PET-OMAD-S (machine-learned potential) run on TiTaN₂ (space group P4/mmm, tetragonal) finished: relative energy E_rel (reference: R-3m structure) = 6.77 meV atom⁻¹